Rb2Li4Ac2BiSb3 (Cm) by DFT-HSE06 => theoretical E_g 1.23 eV